At the DFT (r2SCAN) level, Zn$_3$Au$_4$Mg (Im$\bar{3}$m) shows a heat of formation of -0.32 eV per atom. According to DFT (r2SCAN), Cr$_2$Co$_4$O$_9$ (P$\bar{3}$c1) has a net magnetization of 0.00 μB/atom. According to r²SCAN+rVV10, the (110) surface of CoIr2S4 (Fd-3m) has a surface energy γ of 1.50 J/m². According to Boltzmann equation in PET-MAD, on a structure that the potential relaxed and DFT didn't, Al$_2$GaTlS$_5$ (Pna2$_1$) (temperature: 300) has a ratio of coherences' conductivity κ$_C$ to total lattice thermal conductivity at 300 K (Boltzmann equation, machine-learned force field) of 50.00 %, a 4-phonon scattering normalised by total scattering for heat-transporting modes at 300 K (phonon Boltzmann equation, MLFF) of 15.0 %, a phonon mean free path at 50% cumulative lattice thermal conductivity at 300 K (BTE, machine-learning potential) of 1.3 nm, a MLIP lattice thermal conductivity in the a direction at 300 K from the phonon BTE of 0.35 W/m·K, a κ$_{ph}$,b (300 K, MLIP + BTE) of 0.42 W/m·K and a c-axis κ$_{lat}$ at 300 K from Boltzmann transport with a machine-learned force field of 0.62 W/m·K. According to DD-RSH-CAM with spin-orbit coupling, ScAuSr$_2$O$_4$ (Imma) has a theoretical VBM–CBM gap of 3.92 eV. At the AMSET (r²SCAN's bands fitted to HSE06's, with spin-orbit coupling) level, Ge$_3$O$_3$N$_2$ (Cmc2$_1$) (temperature: 300, bands: hse06, carriers: electrons, doping: 19) shows an n-type carrier mobility at 300 K computed with AMSET of 131 cm2/V·s, a μ$_e$ (AMSET, 300 K, second-best axis) of 136 cm2/V·s, a relative contribution of polar optical phonons to electron scattering in the pure crystal at 300 K of 94 %, a 1/τ$_{POP}$ (electrons, pure crystal, 300 K) of 34.5 per ps, an electron mobility at n = 10¹⁹ cm⁻³ and 300 K (AMSET) of 80 cm2/V·s and an electrical conductivity σ calculated with AMSET for 10¹⁹ cm⁻³ electron doping at 300 K of 129 S/cm. At the r²SCAN+rVV10 level, Cd$_3$K$_2$Te$_4$ (Pnma) (temperature: 300) shows a lattice thermal conductivity along the c axis at 300 K (BTE, r2SCAN) of 0.64 W/m·K. According to hybrid DFT (HSE06), TiTaIrPtGe2 (Pmm2) has a V/N of 17.6 Å^3/atom. At the Boltzmann equation in PET-MAD, on a structure that the potential relaxed and DFT didn't level, V$_2$O$_5$ (C2/m) (temperature: 300) shows a ratio of coherences' conductivity κ$_C$ to total lattice thermal conductivity at 300 K (Boltzmann equation, machine-learned force field) of 13.67 %, a 4-phonon scattering normalised by total scattering for heat-transporting modes at 300 K (phonon Boltzmann equation, MLFF) of 12.5 %, a phonon mean free path at 50% cumulative lattice thermal conductivity at 300 K (BTE, machine-learning potential) of 14.9 nm, a MLIP lattice thermal conductivity in the a direction at 300 K from the phonon BTE of 2.10 W/m·K, a κ$_{ph}$,b (300 K, MLIP + BTE) of 6.60 W/m·K and a c-axis κ$_{lat}$ at 300 K from Boltzmann transport with a machine-learned force field of 2.93 W/m·K. Measurements on V2O5 (Pmmn) find a thermal conductivity of 4.4 W/(m K) (298 K). At the r²SCAN+U level, VTaLaSrO$_6$ (Pc) shows a theoretical Kane parameter E$_p$ for the transition across the lowest direct bandgap of 0.06 eV, a theoretical absorption onset relative to the band gap of 0.31 eV, a birefringence at 589 nm of 0.436 and a RI at 589 nm of 2.94. At the r²SCAN+rVV10 level, the (110) surface of Li$_3$PS$_4$ (Pmn2$_1$) shows a surface energy γ of 0.34 J/m². According to r²SCAN+rVV10, BaTeF$_6$ (P$\bar{1}$) has a heat of formation of -3.05 eV per atom. According to r²SCAN+rVV10, MgKHF$_2$ (Pmma) has a phonon-screened binding energy E$_b$ of the lowest-energy exciton of 0.5499 eV, a radius a$_X$ of the lowest-lying exciton (lattice polarisation included) of 3.3 Å, a relative reduction in binding energy of the lowest exciton (direct or indirect) due to ionic screening of 45 % and an energy below which phonons contribute 90% of the ionic screening of 155 meV. According to DFT (r2SCAN), the (11-20) surface of Ga2(CN2)3 (R-3c) has a surface energy γ of 0.49 J/m². According to DFT (r2SCAN), ThBaP$_2$ (R$\bar{3}$m) (temperature: 300) has a κ$_L$ along the highest-κ direction at 300 K (r2SCAN, BTE) of 7.60 W/m·K, an isotopically pure average lattice thermal conductivity at 300 K (r2SCAN, BTE) of 7.01 W/m·K, a four-phonon scattering rate of heat-carrying phonons normalized to their total rate at 300 K (Boltzmann equation, r2SCAN functional) of 5.9 %, a thermal-conductivity-weighted median phonon mean free path at 300 K from r2SCAN BTE calculations of 73.3 nm, a κ$_{lat}$ along the a axis at 300 K from the phonon Boltzmann equation in r2SCAN of 7.60 W/m·K and a phonon thermal conductivity along b at 300 K from r²SCAN Boltzmann transport calculations of 7.60 W/m·K. According to DFT (r2SCAN), open-framework Si (Si24) has a κ$_{lat}$ along the a axis at 300 K from the phonon Boltzmann equation in r2SCAN of 92.00 W/m·K, a phonon thermal conductivity along b at 300 K from r²SCAN Boltzmann transport calculations of 65.42 W/m·K, a lattice thermal conductivity along the c axis at 300 K (BTE, r2SCAN) of 35.68 W/m·K, a thermal-conductivity-weighted median phonon mean free path at 300 K from r2SCAN BTE calculations of 308.7 nm, an isotopically pure average lattice thermal conductivity at 300 K (r2SCAN, BTE) of 67.08 W/m·K and a four-phonon scattering rate of heat-carrying phonons normalized to their total rate at 300 K (Boltzmann equation, r2SCAN functional) of 7.0 %. Experimentally, Si (Fd-3m) has a thermal conductivity of 150 W/(m K) (bulk). Experimentally, Si (diamond, Fd-3m) has a thermal conductivity of 148 W/(m K) (300 K). According to DFT (r2SCAN), RuMg$_3$Y$_2$ (P4/mmm) has a shear modulus of elasticity of 32 GPa and a modulus of elasticity in tension of 80 GPa. At the perturbation theory (r²SCAN) level, CdSeS (P2$_1$3) (temperature: 600, bands: hse06, carriers: holes, doping: 19) shows a high-frequency dielectric constant ε$_∞$ used in the AMSET calculation of 7.7. At the Boltzmann equation in r²SCAN+rVV10, with S's mass set to 79 level, ullmannite-type IrBiS (temperature: 300, mass of: S, mass: 79.0) shows a κ$_l$,avg (300 K, BTE, r2SCAN, mass of one element modified) of 11.24 W/m·K, a r2SCAN Boltzmann-transport lattice thermal conductivity κ$_l$ along the best-conducting direction at 300 K after mass substitution on one element of 11.24 W/m·K, a minimum over directions of the lattice thermal conductivity κ$_l$ at 300 K from r2SCAN Boltzmann transport with mass substitution on one element of 11.24 W/m·K, a ratio of maximum to minimum directional lattice thermal conductivity at 300 K from the Boltzmann transport equation with r2SCAN and an altered atomic mass for one element of 1.00, a r2SCAN BTE isotope-pure κ$_{ph}$ at T = 300 K, averaged over directions, with one element assigned a different mass of 11.28 W/m·K and a mean fractional linewidth ⟨Γ/ω⟩ at T = 300 K from the phonon BTE (r2SCAN, one element assigned a different mass) of 0.40 %. At the r²SCAN+U level, Mo$_2$Lu$_5$O$_{12}$ (C2) shows a V/N of 12.6 Å^3/atom. According to DFT (r2SCAN), the (111) surface of cubic GeTe (remark: perhaps lowered by a distortion) has a surface energy γ of 0.22 J/m². According to hybrid DFT (HSE06), LaBaSbSe (P4/mmm) has a heat of formation of -1.81 eV per atom. According to DFT (r2SCAN), SnW2O8 (P2/c) has a crystallographic density D$_x$ of 7.54 g/cm³, a signed distance to the hull of all other phases (positive above) of 67 meV/atom and a cohesive energy of 5.94 eV per atom. At the DFT (r2SCAN) level, Ba2Si3Te2O12 (Fdd2) shows a theoretical VBM–CBM gap of 3.74 eV.